DFT results

crystal	symmetry	system	functional	remark	result	lab value
B11 TiAu	No. 129	-	TPSS	doubtful: it includes the strain energy of another functional's geometry	E_f -0.44 eV atom⁻¹	-
TiAl7	No. 225	-	DFT (LDA)	-	average volume per atom 15.5 Å³/atom	-
Pd9Mg2Cd	No. 164	-	DFT (PBEsol)	-	lowest ω_opt(Γ) (< 0 if imaginary) 77.66 1/cm	-
wurtzite ZnS	P63mc	+2% biaxial strain in the (10-10) plane	vdW-DF2	-	calculated smallest valence-to-conduction band gap at the same k-point 1.367 eV	unstrained ZnS (2H, P63mc): band gap = 3.91 eV (2 K, gap at Gamma)
TiNbO4	I-4m2	-	DFT (PBEsol)	-	a-axis lattice constant 3.901 angstrom; c 9.568 angstrom; ρ 4.670 g/cm³; average nearest-neighbor distance 1.987 angstrom; shortest Ti–X distance (X in the first shell) 1.987 angstrom; longest Ti–neighbour distance in the first coordination sphere 2.009 angstrom	-
Au2GeTe3	No. 36	on the lattice of Au2SiTe3	HSE06+D3(BJ)	-	calculated bandgap 0.61 eV	-
Ta2O5 (tantalum pentoxide)	No. 65	-	DFT (r2SCAN)	without LO-TO splitting	ω_max(Γ) 859 1/cm	-
ordered CsHgBrI1.5Cl0.5	No. 6	-	PBEsol+D3(BJ)	-	calculated bandgap 2.20 eV	-
Pd2Cd3	No. 164	-	hybrid DFT (HSE06)	-	average volume per atom 20.0 Å³/atom	-
ScPt2Ga	No. 139	-	HSE12s	-	average volume per atom 15.7 Å³/atom	-
NaLi2BrI2	No. 139	-	r2SCAN+D3(BJ)	-	total (electronic + ionic) dielectric constant 17.5	-
ordered In0.5Ga0.25Al0.25As0.75P0.25	No. 8	-1% biaxial strain in the (001) plane	hybrid DFT (HSE06)	without LO-TO splitting	ω_max(Γ) 363 1/cm	-
Ba2GaTaO6	No. 225	-	DFT (LDA)	-	conduction-band effective mass 1.05 m₀	-
In2Si2O7	P21/c	-	DFT (r2SCAN)	-	lowest ω_opt(Γ) (< 0 if imaginary) 71.55 1/cm; ε∞ (isotropic average) 3.248; long-wavelength refractive index n∞ averaged over polarisation directions 1.802	-
Sr2NbO4	No. 139	+2% uniaxial strain along [110]	r2SCAN+SOC	-	average volume per atom 14.7 Å³/atom	-
In6NP4As	No. 156	at 1 GPa	GFN1-xTB (tight binding)	-	average volume per atom 24.8 Å³/atom	-
Au3SF2	No. 71	-	HSE06+D3(BJ)	-	E_f -0.25 eV atom⁻¹	-
bismuthinite (Bi2S3)	Pnma	-	rVV10	-	E_f -0.51 eV atom⁻¹	formation enthalpy = -143.1 kJ/mol (orthorhombic, 298 K)
In5SnBi3Te	No. 1	-	DFT (PBEsol)	-	calculated bandgap 0.00 eV	-
InBiS2	No. 166	-	AM05	-	compression modulus 44 GPa	-
Co2Fe3	No. 12	-1.2% biaxial strain in the (001) plane	hybrid DFT (HSE06)	-	average volume per atom 12.0 Å³/atom	-
RbCd4P2As	No. 166	+1.5% biaxial strain in the (0001) plane	PBEsol+D3(BJ)	-	calculated bandgap 0.00 eV	-
LaPd2Ga	No. 166	-	TM	-	average volume per atom 20.3 Å³/atom	-
BaPdNiAl	No. 160	-	MACE-MPA-0 (machine-learned potential)	-	average volume per atom 23.4 Å³/atom	-